DFT results

Q: What does SOGGA give for a (010)-oriented La$_2$ZnRhO$_6$ surface [P2$_1$/c] (11.3 Å slab)?
A: The electron work function is 4.94 eV.

Q: What does DFT-r2SCAN give for a neutral Au vacancy (10-fold site) in Au6Cu [P4/mmm] (28-atom cell)?
A: The density of states within about 0.4 eV of the Fermi energy is 0.277 states/eV per atom.

Task: estimate the DFT-r2SCAN result for a neutral Cr vacancy defect in Ba$_3$ZrCr$_2$O$_9$ [P$\bar{3}$m1] (supercell size: 30 atoms).
Answer: density of states within about 0.4 eV of the Fermi energy 0.309 states/eV per atom, spin polarization ratio near the Fermi energy 64.12 %, total magnetic moment per cell 2 μ_B and largest atomic spin magnetic moment 1.208 μ_B

Q: What does DFT-HSE06 give for a substitutional Zn impurity at the In site (site 4 of 5) in TlIn$_5$S$_6$ [P2$_1$/m] (on 1 of 20 sublattice sites)?
A: The computed largest eigenvalue gap in the neighborhood of the Fermi level is 1.497 eV and the computed highest occupied to lowest unoccupied eigenvalue gap is 0.000 eV.

Task: estimate the MGGAC result for Fe$_6$BSiGe [P$\bar{6}$].
Answer: net magnetization 1.51 μB per atom

Q: What does DFT-r2SCAN give for CrAl [P4/nmm]?
A: The unit-cell parameter a is 2.974 Å and the c is 5.818 Å.

Task: estimate the rev-vdW-DF2 result for a (11$\bar{2}$0)-oriented TiZnGa surface [P$\bar{6}$m2] (12.5 Å slab).
Answer: density of states within about 0.2 eV of the Fermi energy 0.593 states/eV per atom

Q: What does DFT-HSE06 give for CaYRh2 [P4/mmm]?
A: The computed E$_{gap}$ is 0.00 eV.